{"formula": "YNbSe4", "sg": "P-6m2", "case": "on the lattice of BiNbSe4", "xc": "PBE+D3(BJ)", "electronic DOS in a window of about ±0.2 eV centered on the Fermi energy [states/eV per atom]": 1.141}
{"formula": "alpha-Pd3Mg", "sg": "I4/mmm", "xc": "GGA-PBE", "electronic DOS in a window of about ±0.2 eV centered on the Fermi energy [states/eV per atom]": 0.877}
{"formula": "MgAgCdSn", "sg": "F-43m, #216", "xc": "PET-OMAD-S (machine-learned potential)", "remark": "without LO-TO splitting", "highest Γ-point phonon frequency [cm⁻¹]": 168}
{"formula": "Ni5Zn2Al3", "sg": "P4/mmm, #123", "case": "-1% biaxial strain in the (100) plane", "xc": "WC", "electronic DOS in a window of about ±0.2 eV centered on the Fermi energy [states/eV per atom]": 0.515}
{"formula": "PtNiTe2", "sg": "P-3m1", "case": "+1.5% uniaxial strain along [1-100]", "xc": "DFT-LDA", "electronic DOS in a window of about ±0.2 eV centered on the Fermi energy [states/eV per atom]": 0.642}
{"formula": "ZrMoC2", "sg": "R-3m, #166", "case": "-2.4% uniaxial strain along [0001]", "xc": "DFT-LDA", "electronic DOS in a window of about ±0.2 eV centered on the Fermi energy [states/eV per atom]": 0.336, "average band velocity magnitude at E_F [10⁵ m/s]": 4.968, "E_strain [meV atom⁻¹]": 9.250, "uniaxial normal stress (compression negative) [GPa]": -11.16}
{"formula": "RbAlPBr", "sg": "Cc, #9", "case": "+1.5% biaxial strain in the (100) plane, other dimensions held", "xc": "PBE+D3(BJ)", "conduction-band effective mass [m₀]": 0.30}
{"formula": "ordered W0.5Mo0.5O3", "sg": "P4/nmm, #129", "case": "-1% biaxial strain in the (001) plane", "xc": "r²SCAN", "cell volume per atom [Å3/atom]": 14.0}